Simulation summary

Ga on the N site in alpha-gallium mononitride (charge -1, spin 1/2, about Cs symmetry, nucleus: Ga with 4 N at 1.91 to 1.95 Å, 4.94 Å from the atom with the most spin, mean of 2 alike) was studied in PBEsol on HSE06 geometries, where its CQ(⁶⁹Ga) equals 5.80 MHz and its spin density integrated over the atom's Voronoi cell equals 0.007 electrons.
Within RPBE, a single Mo adatom on Rh(111) under 3% of biaxial compression (remark: not checked against measurements) is found to have an adatom migration barrier for hopping in the most favourable direction of 0.351 eV.
Within RPBE, Si-site Ni at the (011) twin boundary in the C54 phase of TiSi2 (one solute atom per 1.13 nm², with a the shortest axis and c the longest) (remark: not checked against measurements) is found to have an impurity segregation energy at the most favourable site with respect to a substitutional lattice site in bulk TiSi2 (negative = exothermic) of -0.49 eV.
Within DFT-r2SCAN, H interstitial in amorphous In-Ga-Zn-O (In:Ga:Zn = 1:3:6) (charge -1, with H bonded to Zn at 1.61 Å, Zn at 1.65 Å, and 2.55 Å from the nearest O) (remark: a learned potential made the glass; this method's wavenumbers just missed their lab check) is found to have a highest harmonic wavenumber of H of 1788 cm-1 and a Bader net charge on hydrogen of -0.42 e.
Within harmonic transition-state theory on RPBE//rev-vdW-DF2, dissociation of adsorbed N2H4 into 2 adsorbed NH2 on Mo(110) at a Br precoverage of 3.6 nm⁻² (1.12 nm² cell) (remark: any barrier to entering the layer is left out) is found to have a base-10 logarithm of the reaction probability per incident gas molecule at 300 °C, if not blocked by the layer of -0.1.
La on Zr's site in monoclinic ZrO2 (P21/c) (charge +2, spin 3/2, about C1 symmetry, nucleus: Zr with 7 O at 2.01 to 2.35 Å, 6.66 Å from the atom with the most spin) was studied in DD-PBE0 on HSE06 geometries (remark: a lower, rearranged state exists), where its ⁹¹Zr quadrupole coupling constant CQ equals -43.6 MHz and its spin density integrated over the atom's Voronoi cell equals -0.014 electrons.
Within HSE06 on r2SCAN+rVV10 geometries, C substituting for N at the 180° domain wall on (21-30) in wurtzite AlN (an IDB* with a kink every 2½ cells, whose step moves those kinks, at -2% biaxial strain across the polar axis, charge -1, one defect per 81 Å² of wall) (remark: not checked against measurements) is found to have an Eb of the pristine domain wall (same wall area) of 1.235 eV.
Within r2SCAN+rVV10, one Nb atom on free-standing monolayer 1H-MoS2 with one S vacancy in the upper face (at the transition state for passing through) is found to have a sheet deformation energy of 7.66 eV.
Within HSE06-D3(BJ)//r2SCAN+rVV10, the etch step (*N)2(*NH)SiF + H2O(g) → (*N)(*NH)SiF(OH) + *NH (H2O breaking the Si-N back bond (to *N)) on a-Si3N4 with 4.3 NH2/nm² and 4.3 NH/nm² (at the Si that starts bonded to F at 1.61, N at 1.70, N at 1.78 and N at 1.82 Å, whose 1.82 Å bond breaks, 1.16 nm² cell) (remark: one patch of a glass that a learned potential made; one site of one small amorphous model; the surface is metastable, as it has a lower form) is found to have a calculated electronic gap of the starting thin slab model, counting surface states of 4.58 eV, a pre-reaction highest occupied energy level of the slab with respect to vacuum of -5.38 eV, an energy of the lowest unoccupied state of the initial slab, referenced to vacuum of -0.80 eV and a calculated electronic band gap of the thin slab in the transition structure, with surface states included of 4.53 eV.
An O atom (bonded to 1 In, 1 Ga and 1 Zn at 1.86 to 2.05 Å) in amorphous InGaZnO4 of low density (5.53 g/cm³) (defect-free, quenched sample 3) was studied in LAK on r2SCAN geometries (remark: such values missed their lab check; a learned potential made the glass), where its C_Q (e²qQ/h) of ¹⁷O equals 4.32 MHz.
Within PBE0-D3(BJ), the gas-phase reaction PMe2I → PMe2 + I is found to have a P-L bond length in the reactant (L = leaving ligand, bound through I) of 2.461 angstrom, a sum of Wiberg-Mayer bond orders to the leaving ligand of 0.94, a relaxed force constant of the breaking bond of 166 N/m, a q_Bader(LG), reactant (LG = leaving group) of -0.26 e and a bond snapping energy (electronic, unrelaxed fragments) of 264 kJ/mol.
A Se-for-Si substitution in zinc-blende Si0.5Ge0.5 (F-43m, cubic) (an ordered alloy, charge +2) was studied in DFT-r2SCAN (remark: such values missed their lab check; one k-point can split like atoms by about 0.3 eV; the frozen core may make Si's shifts 10 to 20% too large), where its initial-state Si 2p BE shift vs. the perfect crystal (avg. of 12 atoms, 4.0 Å from defect center) equals 0.55 eV.
A Ga atom (neighbours O at 1.82, 1.83, 1.84 and 1.88 Å; nearest metal Ga at 3.09 Å) in amorphous oxide with a metal composition of In:Ga:Zn = 5:1:3 (defect-free, quenched sample 1) was studied in DFT-r2SCAN (remark: not checked against measurements; a learned potential made the glass), where its initial-state Ga 1s core-level shift (CLS) from the mean Ga binding energy in the defect-free film equals 0.31 eV.
Within r2SCAN with spin–orbit coupling, Heusler Au2ZrIn (r2SCAN structure) is found to have a specific Sharvin conductance, (001) plane of 0.488 ×10¹⁵ S/m², a specific Sharvin conductance, (110) plane of 0.504 ×10¹⁵ S/m² and a specific Sharvin conductance, (111) plane of 0.538 ×10¹⁵ S/m².
Within r2SCAN+rVV10//rev-vdW-DF2, the reaction Ru(dmbd)(CO)3(g) + 6 AlH3(N(CH3)3)(g) → RuAl6(s) + dmbd(g) + 6 N(CH3)3(g) + 3 CO(g) + 9 H2(g) (dmbd: 2,3-dimethylbutadiene) (remark: this method missed its lab check, putting depositions too far uphill) is found to have an electronic energy of reaction of 0.90 eV, a ΔrG at 200 °C, pi = 1 bar for every gas of -6.81 eV, a ΔrG at 300 °C, pi = 1 bar for every gas of -8.30 eV and a ΔrG at 400 °C, pi = 1 bar for every gas of -9.79 eV.
Within ωB97M-V/SMD//B3LYP-D4, the aqueous cleavage of the In-N bond of In(OH)2(H2O)-NHIn(OH)2(H2O) (a cluster model of InN) by H3PO4 (3 further explicit waters, etchant at 1 mol/L, a path on which the metal first binds the new group) (remark: this method missed its lab check; the metal has fewer neighbors than in many solids, so may react far more easily than its film; the metal may hold too few waters; ωB97M-V's barriers on metals are below measured ones; forms with a further bridge, which can be much lower, were left out) is found to have a Gibbs free energy barrier at 25 °C (largest rise from the reactants or any preceding minimum) of 82.1 kJ/mol and a base-10 logarithm of the per-bond Eyring rate in s⁻¹ at 25 °C and an etchant concentration of 1 mol L⁻¹ of -1.6.
Within harmonic transition-state theory on rev-vdW-DF2, *SiI3N(C(CH3)(NCH3))(CH3) → *SiI2N(C(CH3)(NCH3))(CH3) + *I on CoSi(100) (Co/Si-term.) (remark: this method missed its lab check on barriers; a lower, chelated state may have been missed; the saddle is mainly another motion than the bond's breaking) is found to have a base-10 logarithm of the forward reaction rate constant in s⁻¹ at 200 °C of 12.8, a base-10 logarithm of the forward reaction rate constant in s⁻¹ at 300 °C of 12.9 and a base-10 logarithm of the forward reaction rate constant in s⁻¹ at 400 °C of 13.0.
Within RPBE, a Rh-for-Co substitution in fluorite-type cobalt disilicide (Fm-3m, cubic) (remark: not checked against measurements) is found to have an elastic dipole P, with Pij = P δij (positive for expansion of the host) of 7.3 eV.
Within rev-vdW-DF2 with HSE06 band edges, interstitial Ag in monoclinic HfO2 (P21/c) (with the pure elements as reservoirs) (remark: a lower state may be missing; not checked against measurements) is found to have a formation energy with the Fermi level at midgap of 4.37 eV and a ground-state defect charge for EF − EV = Eg/2 of 1 e.
a pair of neutral Ar and K atoms in vacuum (lowest electronic state found, head-on collision, by centre-of-mass energy) was studied in scalar-relativistic PBE0 (remark: not checked against measurements), where its distance of closest approach r0 at E = 1000 eV equals 0.462 angstrom and its distance of closest approach r0 at E = 3000 eV equals 0.2987 angstrom.
Within CCSD(T)//ωB97X-D3(BJ), the gas-phase ion-pair formation e⁻ + MeSH → CH3⁺ + SH⁻ + e⁻ (parent molecule: methanethiol) (remark: not checked against measurements) is found to have a 0 K thermochemical threshold energy of 10.66 eV.
A Ti atom (in I3Ti; bonded to 3 I, and to 3 O of the surface) of reacted TiI4 (split into I3Ti (on Al and O) and I (on Al)) on clean α-Al2O3(0001) slab (coverage 0.73 per nm²) was studied in r2SCAN+rVV10 (remark: other products may be lower), where its d_min(Ti–I) equals 2.85 angstrom, its max. Ti-I bond distance equals 2.87 angstrom, its smallest r(Ti–O) to a substrate atom equals 1.90 angstrom, its longest adsorbate–surface Ti–O bond equals 1.91 angstrom and its perpendicular height above the outermost heavy atom of the adsorbate-free substrate equals 1.2 angstrom.
An ordered monolayer of the phosphonic acid C12H27O3P (R-PO(OH)2 → RPO3H* + ½ H2, R = dodecyl) on pristine (110) facet of W (4.04 molecules per nm², 2 per cell) was studied in rev-vdW-DF2 (remark: this kind of calculation missed its lab check), where its monolayer height, measured from the uncoated surface's highest atom to the molecules' highest atom with H omitted equals 14.3 angstrom.
the reaction Ti(NH)Br* → Ti(HBr)N* on N/Ti-terminated TiN(100) was studied in r2SCAN+rVV10//rev-vdW-DF2 (remark: the same calculation in rev-vdW-DF2 missed its lab check), where its transition-state energy relative to the adsorbed reactant equals 3.38 eV.